Computed values

When an O-site vacancy in wolframite InTaO4 in P2/c, monoclinic is calculated with the study of a defect (r2SCAN, against HSE06's band edges), the O vacancy formation energy under O-poor conditions with the Fermi level at mid-gap is 0.92 eV.
When an O-site vacancy in Ag3BiO3 in I41, tetragonal is calculated with the study of a defect (r2SCAN, against HSE06's band edges), the O vacancy formation energy under O-poor conditions with the Fermi level at mid-gap is 1.96 eV.
When an O-site vacancy in fergusonite LuTaO4 in C2/c, monoclinic is calculated with the study of a defect (r2SCAN, against HSE06's band edges), the O vacancy formation energy under O-poor conditions with the Fermi level at mid-gap is 0.09 eV.
We ran the study of a defect (r2SCAN, against HSE06's band edges) on an O-site vacancy in tetragonal Zn2TiO4 and found that its O vacancy formation energy under O-poor conditions with the Fermi level at mid-gap is -0.03 eV.
When O vacancy in Ta2W2O11 in R-3m is calculated with the study of a defect (r2SCAN+rVV10, against HSE06's band edges), the O vacancy formation energy under O-poor conditions with the Fermi level at mid-gap is 1.02 eV.
When an O-site vacancy in Ca2Ge7O16 in P-4b2, tetragonal is calculated with the study of a defect (r2SCAN, against HSE06's band edges), the O vacancy formation energy under O-poor conditions with the Fermi level at mid-gap is 0.69 eV.